Calculated properties

Calculations on SrCdS2O8 (R-3, no. 148) with r2SCAN+D4 yield a frequency of the lowest Γ-point optical mode (negative values denote imaginary frequencies) of 81.70 1/cm, a mean clamped-ion dielectric constant of 2.828, a direction-averaged n(0) of 1.682 and a Δn (n_e − n_o) of -0.013. Calculations on Ca2MnN2 (C2/m, no. 12) with DFT (r2SCAN) yield a frequency of the lowest Γ-point optical mode (negative values denote imaginary frequencies) of 129.3 1/cm. With hybrid DFT (HSE06), we obtain for MoN (P63/mmc) (-1.2% biaxial strain in the (11-20) plane) (remark: without LO-TO splitting) a highest phonon wavenumber at q = 0 (without LO–TO splitting) of 658 1/cm. With DFT (PBEsol), we obtain for BaCuIn5 (P4/mmm, no. 123) a frequency of the lowest Γ-point optical mode (negative values denote imaginary frequencies) of 33.18 1/cm.